First-principles data

Formula; Symmetry; Case; Functional; Result
GeBrI; -; sheet, +0.5% biaxial strain in its plane; DFT (PBEsol); "E_strain 0.189 meV/atom; mean in-plane 2D stress (positive = tensile) 0.164 N/m"
SnMgSi2O7; C2; +3.38% shear strain between [001] and [010]; rigid-ion Morse (force field); "E_strain 3.707 meV/atom; τ_shear 3.153 GPa"
Hf2Si2SeS; P4mm; +1.5% uniaxial strain along [001]; rev-vdW-DF2; "E_strain 1.094 meV/atom; uniaxial stress σ (positive in tension) 1.335 GPa"
AgCs3O; P63/mmc; -2% biaxial strain in the (10-10) plane; MACE-MPA-0+D3(BJ) (machine-learned potential); "E_strain 2.841 meV/atom; average in-plane stress (tensile positive) -0.611 GPa"